Calculated properties

ωB97X-D3(BJ) run on gaseous OsH4⁺, doublet, cation of: osmium tetrahydride finished: Os-H distance (center to ligand) = 1.561 Å, smallest H-Os-H angle = 59 degrees, largest H-Os-H angle = 99 degrees